Calculated properties

amorphous SiO2 with 4.1 OH per nm², (1-ethyl-1,4-cyclohexadiene)(ethylbenzene)ruthenium adsorbed on a full inhibitor layer of (dimethylamino)trimethylsilane (bound by SiMe3(NMe2) + H* → SiC3H9* + C2H7N; 2.8 per nm²), less one molecule per cell,, 1.45 nm² cell by transition-state theory on rev-vdW-DF2//r2SCAN+rVV10 (remark: not checked against measurements; one patch of a glass that a learned potential made; the slab has a lower form; with estimated vibrations) => Arrhenius activation energy of molecular desorption at 250 °C 0.66 eV, log10 of the first-order rate constant for molecular desorption in s⁻¹ at 150 °C 11.2, log10 of the first-order rate constant for molecular desorption in s⁻¹ at 250 °C 12.7